We ran PBEsol on r²SCAN geometries on dissolved Zr in Re (space group P63/mmc) (remark: the same calculation in r2SCAN missed its lab check on differences between solutes) and found that its equilibrium vacancy-mechanism diffusion activation energy Q, measured from its lowest-energy site is 4.63 eV.
When Sc impurity in Hf (hafnium metal) (space group P63/mmc) is calculated with r2SCAN (remark: this method missed its lab check on differences between solutes), the equilibrium vacancy-mechanism diffusion activation energy Q, measured from its lowest-energy site is 3.60 eV.